{"formula": "wurtzite ZnO", "sg": "P63mc", "case": "Tc on Zn's site, charge +1, spin 2, about Cs symmetry, nucleus: Zn with 4 O at 1.95 to 1.96 Å, 3.41 Å from the atom with the most spin, mean of 2 alike", "xc": "PBEsol on HSE06 geometries", "remark": "the isotropic part lacks core polarization", "isotropic ⁶⁷Zn hyperfine coupling a [MHz]": 5.89, "axial ⁶⁷Zn hyperfine coupling b (A∥ = a + 2b) [MHz]": 0.29}